rev-vdW-DF2 predicts that the dissociation of adsorbed N2H4 into 2 adsorbed NH2 on Rh(111) at a Cp precoverage of 1.3 nm⁻² (A = 1.57 nm²) (remark: this method missed its lab check on clean surfaces' barriers) has an activation barrier from the adsorbed reactant of 0.33 eV and a reverse activation barrier from the separately adsorbed products of 1.72 eV. rev-vdW-DF2 predicts that the reaction Ru(hfac)2(CO)2* → Ru(hfac)2(CO)* + CO* on Ru(0001) precovered with 15.7 Zn per nm² (1.59 nm² cell, hfac: hexafluoroacetylacetonate) (remark: this method missed its lab check on clean surfaces' barriers) has an activation barrier from the adsorbed reactant of 1.77 eV and an energy of the transition state relative to the gas-phase reactant of 1.32 eV.